At the optB88-vdW//r2SCAN+rVV10 level, the reaction MoO2Cl2 → MoOCl2* + O* at a full inhibitor layer of ethanol (bound by EtOH → C2H5O* + ½ H2; 6.7 per nm²), less one molecule per cell, on clean W(110) surface (lateral cell area: 1.48 nm²) (remark: not checked against measurements; other bonds change too; the reference layer relaxed to a lower form) shows a final-state energy with products adsorbed, relative to reactants at infinite separation of -3.45 eV.
At the optB88-vdW//r2SCAN+rVV10 level, the reaction MoO2(acac)2 → C10H13MoO6* + H* (by C-H scission, on the surface's metal atoms; MoO2(acac)2 = bis(acetylacetonato)dioxomolybdenum) on bare TiN(100) slab (lateral cell area: 1.78 nm²) (remark: not checked against measurements) shows a final-state energy with products adsorbed, relative to reactants at infinite separation of -4.70 eV.
At the ωB97M-V//r2SCAN+rVV10 level, the reaction [C4H10O3P]* + Ru(tmm)(CO)3 → [C4H10O3P]Ru(tmm)(CO)2* + CO (Ru(tmm)(CO)3 = tricarbonyl(trimethylenemethane)ruthenium) at a full inhibitor layer of butylphosphonic acid (bound by BuPO3H2 + OH* → PC4H10O3* + H2O; 4.7 per nm²), less one molecule per cell, on a-Ta2O5 (4.7 OH/nm²) (lateral cell area: 1.27 nm²) (remark: not checked against measurements; one patch of a glass that a learned potential made; the reference layer relaxed to a lower form; the slab has a lower form) shows a final-state energy with products adsorbed, relative to reactants at infinite separation of 1.09 eV.
According to r2SCAN+rVV10, the reaction O-[C3H9Si]* + Si(OH)(OtBu)3 → O-Si(OtBu)3* + [C3H9Si]OH (Si(OH)(OtBu)3 = tris(tert-butoxy)(hydroxy)silane) at a full inhibitor layer of (dimethylamino)trimethylsilane (bound by SiMe3(NMe2) + H* → SiC3H9* + C2H7N; 0.7 per nm²) on methylated amorphous SiO2 (a model of SiOCH), with 2.8 Si-CH3 and 1.4 OH per nm² (1.45 nm² cell) (remark: not checked against measurements; one patch of a glass that a learned potential made; the slab may have a lower form) has a final-state energy with products adsorbed, relative to reactants at infinite separation of -0.81 eV and a reaction energy from the separated reactants to the separated products of -0.27 eV.
According to HSE06-D3(BJ)//r2SCAN+rVV10, the reaction [C4H9S]* + ZrCl4 → Cl* + [C4H9S]ZrCl3 at a full inhibitor layer of butanethiol (bound by BuSH + OH* → C4H9S* + H2O; 3.3 per nm²) on a-HfO2 (6.7 OH/nm²) (lateral cell area: 1.19 nm²) (remark: not checked against measurements; in the adsorbed product the ligand only bridges to the surface; one patch of a glass that a learned potential made) has a final-state energy with products adsorbed, relative to reactants at infinite separation of -1.32 eV.
According to rev-vdW-DF2//r2SCAN+rVV10, the reaction [C4H9S]* + AlH3(NMe3) → H* + [C4H9S]AlH2(NMe3) (AlH3(NMe3) = trihydrido(trimethylamine)aluminium) at a full inhibitor layer of butanethiol (bound by BuSH → C4H9S* + ½ H2; 5.7 per nm²) on clean Ru(0001) surface (lateral cell area: 1.57 nm²) (remark: not checked against measurements; other bonds change too) has a final-state energy with products adsorbed, relative to reactants at infinite separation of 1.11 eV and a reaction energy from the separated reactants to the separated products of 0.84 eV.
At the rev-vdW-DF2//r2SCAN+rVV10 level, the reaction [C2H6N]* + HfCl4 → Cl* + [C2H6N]HfCl3 at a full inhibitor layer of bis(dimethylamino)dimethylsilane (bound by SiMe2(NMe2)2 → SiC4H12N* + C2H6N*; 1.3 per nm²) on bare TaN(100), cubic phase, distorted (lateral cell area: 1.54 nm²) (remark: not checked against measurements; in the adsorbed product the ligand only bridges to the surface; its electronic state is in doubt; the ideal slab's distortion is peculiar to this cell) shows a final-state energy with products adsorbed, relative to reactants at infinite separation of -0.05 eV.
At the rev-vdW-DF2//r2SCAN+rVV10 level, the reaction [C4H9O3P]H* + Hf(NMe2)4 → [C4H9O3P]Hf(NMe2)3* + HNMe2 (Hf(NMe2)4 = tetrakis(dimethylamido)hafnium) at a full inhibitor layer of butylphosphonic acid (bound by BuPO3H2 + OH* → PC4H10O3* + H2O; 3.4 per nm²) on amorphous MoO3 with 4.1 OH per nm² (a model of molybdenum's native oxide) (1.46 nm² cell) (remark: not checked against measurements; a chelated product may be lower; may be too low, as electrons probably enter the slab's coarsely sampled conduction band; one patch of a glass that a learned potential made) shows a final-state energy with products adsorbed, relative to reactants at infinite separation of -2.48 eV.
According to optB88-vdW//r2SCAN+rVV10, the reaction [C6H6N]* + AlCl3 → Cl* + [C6H6N]AlCl2 at a full inhibitor layer of aniline (bound by aniline → C6H6N* + ½ H2; 5.4 per nm²), less one molecule per cell, on bare Cu(111) (1.48 nm² cell) (remark: not checked against measurements) has a reaction energy from the separated reactants to the separated products of -0.25 eV.
According to r2SCAN+rVV10, the reaction O-H* + HfCpCl3 → O-HfCl3* + CpH (HfCpCl3 = trichloro(cyclopentadienyl)hafnium) on disordered RuO2 layer on Ru(0001), with 3.8 OH per nm² (a model of ruthenium's native oxide) (1.57 nm² cell) (remark: not checked against measurements; one patch of a glass that a learned potential made) has a final-state energy with products adsorbed, relative to reactants at infinite separation of -1.74 eV, a reaction energy from the separated reactants to the separated products of -0.82 eV and a product desorption energy of 0.91 eV.
At the rev-vdW-DF2//r2SCAN+rVV10 level, the reaction Mo(CO)6 → Mo(CO)5* + CO on Si0.5Ge0.5(100) terminated with OH on the Si atom and H on the Ge atom of every dimer, on alternate sides of the row (lateral cell area: 1.22 nm²) (remark: not checked against measurements; one random arrangement of the alloy) shows a final-state energy with products adsorbed, relative to reactants at infinite separation of 0.26 eV, a reaction energy from the separated reactants to the separated products of 0.48 eV and a product desorption energy of 0.21 eV.
At the HSE06-D3(BJ)//r2SCAN+rVV10 level, the reaction [C4H9O3P]H* + HfCl4 → [C4H9O3P]HfCl3* + HCl at a full inhibitor layer of butylphosphonic acid (bound by BuPO3H2 + OH* → PC4H10O3* + H2O; 1.4 per nm²) on a-WO3 with 4.1 OH/nm² (W native oxide model) (lateral cell area: 1.46 nm²) (remark: not checked against measurements; one patch of a glass that a learned potential made) shows a reaction energy from the separated reactants to the separated products of -0.94 eV.
According to rev-vdW-DF2//r2SCAN+rVV10, the reaction [C4H9S]* + Ru(EtCp)2 → EtCp* + [C4H9S]Ru(EtCp) (Ru(EtCp)2 = bis(ethylcyclopentadienyl)ruthenium) at a full inhibitor layer of butanethiol (bound by BuSH → C4H9S* + ½ H2; 5.0 per nm²) on Mo(110) + (2×1)-O(3-fold hollow) at θ = 1/2 (lateral cell area: 1.82 nm²) (remark: not checked against measurements; a product has no bond to the surface, and might desorb) has a reaction energy from the separated reactants to the separated products of 3.44 eV.
At the r2SCAN+rVV10 level, the reaction [C6H5O]* + Hf(NMe2)4 → NMe2* + [C6H5O]Hf(NMe2)3 (Hf(NMe2)4 = tetrakis(dimethylamido)hafnium) at a full inhibitor layer of phenol (bound by phenol → C6H5O* + H*; 1.7 per nm²) on amorphous Si3N4 with 4.3 NH2 and 4.3 NH per nm² (1.16 nm² cell) (remark: not checked against measurements; its edge-sharing tetrahedra may be unusually reactive; one patch of a glass that a learned potential made; the slab has a lower form) shows a final-state energy with products adsorbed, relative to reactants at infinite separation of -0.92 eV and a reaction energy from the separated reactants to the separated products of -0.10 eV.
According to optB88-vdW//r2SCAN+rVV10, the reaction C4H10O3P* + H2 → BuPO3H2 + H* at a full inhibitor layer of butylphosphonic acid (bound by BuPO3H2 → PC4H10O3* + H*; 3.8 per nm²) on bare C54 TiSi2(001) surface (lateral cell area: 1.57 nm²) (remark: r2SCAN+rVV10 missed its lab check on layers' densities and losses; the slab has a lower form) has a final-state energy with products adsorbed, relative to reactants at infinite separation of 0.68 eV, a reaction energy from the separated reactants to the separated products of 3.91 eV, a reaction energy from the separated reactants to the separated products, with the surface annealed of 3.31 eV and a product desorption energy of 3.23 eV.
At the r2SCAN+rVV10 level, the reaction MoCl5 → MoCl5* (between the inhibitors) at a full inhibitor layer of butanal (bound by butanal → C4H7O* + ½ H2; 6.1 per nm²), less one molecule per cell, on bare Co(0001) (1.47 nm² cell) (remark: not checked against measurements; the inhibitors move aside, over an unknown barrier; the reference layer relaxed to a lower form) shows a final-state energy with products adsorbed, relative to reactants at infinite separation of -2.10 eV.
At the r2SCAN+rVV10 level, the reaction MoO2Cl2 → MoO2Cl* + Cl* at a full inhibitor layer of butylphosphonic acid (bound by BuPO3H2 → PC4H10O3* + ½ H2; 4.8 per nm²), less one molecule per cell, on clean Pt(111) surface (lateral cell area: 1.67 nm²) (remark: not checked against measurements; the reference layer relaxed to a lower form) shows a final-state energy with products adsorbed, relative to reactants at infinite separation of -1.56 eV.
At the r2SCAN+rVV10 level, the reaction Hf(MeCp)2Me(OMe) → Hf(MeCp)2(OMe)* + Me* (with one of the surface's OH pulled off it and onto the Hf in the product's settled form, so that the unit has no bond to the surface; Hf(MeCp)2Me(OMe) = methoxo(methyl)bis(methylcyclopentadienyl)hafnium) on a-InGaZnO4 (6.9 OH/nm²) (lateral cell area: 1.16 nm²) (remark: not checked against measurements; a product has no bond to the surface, and might desorb; one patch of a glass that a learned potential made; the slab has a lower form) shows an annealed-surface reaction energy, separated reactants to adsorbed products of -2.46 eV.
At the r2SCAN+rVV10 level, the reaction MoOCl4 → MoOCl3* + Cl* on bare TiC(100) (1.21 nm² cell) (remark: not checked against measurements) shows a final-state energy with products adsorbed, relative to reactants at infinite separation of -4.02 eV.
At the ωB97M-V//r2SCAN+rVV10 level, the reaction Si-H* + Ge2H6 → Si-GeH2(GeH3)* + H2 on H–Si(110) (every top-layer Si singly H-terminated) (lateral cell area: 1.25 nm²) (remark: not checked against measurements) shows a final-state energy with products adsorbed, relative to reactants at infinite separation of -0.33 eV, a reaction energy from the separated reactants to the separated products of -0.28 eV and a product desorption energy of 0.06 eV.
At the rev-vdW-DF2//r2SCAN+rVV10 level, the reaction Ru(acac)2(CO)2 → Ru(acac)(CO)2* + acac* (Ru(acac)2(CO)2 = bis(acetylacetonato)dicarbonylruthenium) on wz-CoO(0001) with 5.7 bridging OH nm⁻², as a model of the native oxide on cobalt (lateral cell area: 1.40 nm²) (remark: not checked against measurements; this method nearly closes the oxide's gap) shows an annealed-surface reaction energy, separated reactants to adsorbed products of -1.05 eV.
According to rev-vdW-DF2//r2SCAN+rVV10, the reaction O-H* + Ru(EtCp)2 → O-Ru(EtCp)* + EtCpH (Ru(EtCp)2 = bis(ethylcyclopentadienyl)ruthenium) at a full inhibitor layer of (dimethylamino)trimethylsilane (bound by SiMe3(NMe2) + H* → SiC3H9* + C2H7N; 2.8 per nm²), less one molecule per cell, on hydroxylated wz-ZnO(0001) slab with a bridging OH surface density of 5.6 nm⁻² (lateral cell area: 1.44 nm²) (remark: not checked against measurements; the polar slab has an unscreened field) has a final-state energy with products adsorbed, relative to reactants at infinite separation of 1.15 eV.
At the optB88-vdW//r2SCAN+rVV10 level, the reaction O-H* + Hf(NMe2)4 → O-Hf(NMe2)3* + HNMe2 (with further changes of bonds; Hf(NMe2)4 = tetrakis(dimethylamido)hafnium) on GaN(0001) slab in which three of every four top gallium atoms carry OH and the fourth carries H2O (lateral cell area: 1.05 nm²) (remark: not checked against measurements; the polar slab has an unscreened field; the slab has a lower form) shows a reaction energy from the separated reactants to the separated products, with the surface annealed of -4.18 eV.
According to optB88-vdW//r2SCAN+rVV10, the reaction O-H* + MoCl5 → O-MoCl4* + HCl at a full inhibitor layer of (dimethylamino)trimethylsilane (bound by SiMe3(NMe2) + H* → SiC3H9* + C2H7N; 2.3 per nm²) on rutile SnO2(110) terminated by 4.7 terminal and 4.7 bridging OH groups per nm² (lateral cell area: 1.29 nm²) (remark: not checked against measurements; sensitive to the slab's thickness) has a reaction energy from the separated reactants to the separated products of 1.39 eV.